Simulation summary

According to r²SCAN+D4, CsAuZnTe2 (Cmme, No. 67) has a volume of 34.3 Å3/atom.
At the PET-MAD-S 1.6 (machine-learned potential) level, AlGaP2O8 (Cm) shows a volume of 11.0 Å3/atom.
According to TM, δ-Al3Ni2 has a volume of 13.4 Å3/atom.
According to DFT-r2SCAN, AgBTe2 (I-42d, No. 122) has a volume of 24.3 Å3/atom.